DFT results

interstitial H near the SiO$_{2}$/Si(110) interface, 5.2 Å inside a-SiO$_{2}$ from interface 2, coordinated by 1 O (q = +1) or 1 Si (q = -1) by TASK (remark: one site in one model; its depth differs with its charge; the same calculation in HSE06 missed its lab check) => thermodynamic charge-state transition energy (+1/-1) from the top of the silicon valence band 0.94 eV
an N vacancy near the interface of Si4O5N2 on Si(001), 2.1 Å into the amorphous Si4O5N2 from interface 1, at a site bonded to 3 Si by HISS (remark: one site in one model; the defect moves or rebonds away from this site; not converged with the cell's size; the same calculation in HSE06 missed its lab check) => thermodynamic charge-state transition energy (+1/0) from the top of the silicon valence band 0.88 eV
interstitial H near the HfO$_{2}$/Si(001) interface, 0.9 Å into the Si from interface 1, the upper (001) face of Si against HfO2, bonded to 1 O at charge +1, bonded to 1 Si at charge -1 by DFT-r2SCAN (remark: one site in one model; one charge is only metastable; the same calculation in HSE06 missed its lab check) => thermodynamic charge-state transition energy (0/-1) from the top of the silicon valence band -0.40 eV
nitrogen vacancy (V_N) in the vicinity of the Si$_{2}$N$_{2}$O/Si(001) interface, distance to interface 2 = 2.6 Å, in a-Si$_{2}$N$_{2}$O, Si coordination number 3 by DFT-r2SCAN (remark: one site in one model; one charge is only metastable; the defect moves or rebonds away from this site; a lower state of another sort isn't counted; the same calculation in HSE06 missed its lab check) => thermodynamic charge-state transition energy (0/-1) from the top of the silicon valence band 1.15 eV
O vacancy near the interface of HfO$_{2}$/SiO$_{2}$ on the (110) surface of Si, in amorphous HfO$_{2}$, 4.8 Å from the first SiO$_{2}$/HfO$_{2}$ interface (interface 2), site coordinated by 3 Hf by TASK (remark: one site in one model; one charge is only metastable; the same calculation in HSE06 missed its lab check) => thermodynamic charge-state transition energy (+1/0) from the top of the silicon valence band 1.21 eV